Computed values

GGA-PBEsol predicts that tetragonal MoTiCa2O6 in P4/mmm has an electronic DOS g(EF) of 0.237 states/eV per atom.
LDA predicts that trigonal MoReS2Se2 in P3m1 has an electronic DOS g(EF) of 0.516 states/eV per atom.
vdW-DF2 predicts that rhombohedral CoMgO2 in R-3m (at 4 GPa) has an electronic DOS g(EF) of 0.698 states/eV per atom, a mean Fermi speed of 1.245 10⁵ m/s, a spin polarization ratio near the Fermi energy of -100 % and a largest single-site spin moment (m_max) of 2.564 Bohr magnetons.
GGA-PBE gives orthorhombic TiHfN2 in Pmmn (+1.2% shear strain between [010] and [001]) an electronic DOS g(EF) of 0.303 states/eV per atom, a strain energy per atom of 0.417 meV atom⁻¹ and a stress in shear of 1.049 GPa.